With r²SCAN, we obtain for a sheet of monoclinic ZrReS<sub>4</sub> (C2/m) (1L) (remark: doubtful: it includes the strain energy of another functional's geometry) a formation enthalpy of -1.04 eV per atom.
Calculations on Ni2Cu2In3 (Fmm2) with HSE yield a calculated band gap of 0.00 eV.
With GGA-PBEsol, we obtain for the (110) surface of TiTaMoRh (F-43m) (8.8 Å film) a density of electronic states g(E) within roughly 0.2 eV on either side of the Fermi level of 0.682 states/eV per atom.
With GGA-PBEsol, we obtain for a neutral Sc vacancy in ZrSc3N4 (Pm-3m) (32-atom cell) a density of electronic states g(E) within roughly 0.4 eV on either side of the Fermi level of 0.088 states/eV per atom.
Calculations on a neutral Ni vacancy in orthorhombic MnNiGe (Pnma) (24-atom cell, from the pure elements) with MACE-MPA-0 (machine-learned potential) yield a defect formation enthalpy ΔH<sub>f</sub> of 1.07 eV.
Calculations on orthorhombic TaNb<sub>2</sub>HfO<sub>8</sub> (Pmmm) with r²SCAN yield a cell volume per atom of 12.0 Å³/atom.
With HSE, we obtain for a (110)-oriented pyrite-type rhodium dioxide surface (5.1-Å-thick slab) (remark: doubtful: it includes the strain energy of another functional's geometry) a specific surface energy of 1.67 J/m².
With GGA-PBEsol, we obtain for orthorhombic FeSN (Pmn2<sub>1</sub>) a formation enthalpy of -0.24 eV per atom.
Calculations on a (010)-oriented orthorhombic AuCu<sub>5</sub> surface (Cmmm) (11.0-Å-thick slab) with r²SCAN yield an average nearest-neighbor distance of 2.572 Å, a distance between the top and bottom atomic planes of the slab of 9.219 Å and a min. internuclear distance of 2.512 Å.
Calculations on a (110) film of V<sub>3</sub>W<sub>6</sub>Cr<sub>2</sub> (roughly 8 angstroms thick, using the ordered phase's crystallographic axes, outermost chromium atoms replaced by molybdenum) with HSE yield a density of electronic states g(E) within roughly 0.2 eV on either side of the Fermi level of 0.565 states/eV per atom.
Calculations on a (110) film of LiNi2Si (about 10 Å thick, with Mg for the outermost Li) with r²SCAN (remark: doubtful) yield a density of electronic states g(E) within roughly 0.2 eV on either side of the Fermi level of 0.546 states/eV per atom.
With HSE, we obtain for the (100) surface of Ba6Au2Al (Fmmm) (8.5 Å film) a density of electronic states g(E) within roughly 0.2 eV on either side of the Fermi level of 0.806 states/eV per atom.